Compound & System & Functional & Remark & Result \\
\hline
gas-phase dissociative electron attachment e⁻ + Hf(iPr)(NMe2)3 → Hf(NMe2)3 + iPr⁻ & - & ωB97M-V//ωB97X-D3(BJ) & not checked against measurements & thermochemical threshold energy at 0 K 3.41 eV \\
step NH3* + O* → NH2* + OH* on Rh(111) with a preadsorbed O coverage of 9.9 nm⁻² & 1.01 nm² surface supercell & r²SCAN+rVV10//rev-vdW-DF2 & the same calculation in rev-vdW-DF2 missed its lab check on clean surfaces' barriers; the layer rearranges into a higher form than its reference, and a lower one may exist; the search may have missed a lower arrangement of the layer; the slab's lower magnetic state isn't used & activation barrier from the separately adsorbed reactants 1.57 eV \\